- NbS$_2$, sheet, at the lattice parameters of NbSe$_2$: DFT-r2SCAN work function 6.29 eV